With Stillinger-Weber (force field), we obtain for Cd2HgSe3 in P-4m2 an atomic volume of 28 Å^3/atom.